formula  system  method  remark  highest single-atom oxygen recoil energy in the target [eV]  highest single-atom silicon recoil energy in the target [eV]  highest single-atom fluorine recoil energy in the target [eV]
rearranged form of amorphous SiO2 with F  one impact of a neutral 25 eV Ar atom, incident along the normal, aimed at a point 0.1 Å from the middle of the widest gap between the top atoms, on a line that passes 1.84 Å from F 0.5 Å below the top and 1.56 Å from O 1.2 Å below the top, slab at 0 K  r2SCAN molecular dynamics  the total energy wasn't well conserved; one trajectory, not a mean; a learned potential made the glass  5.77  1.84  1.29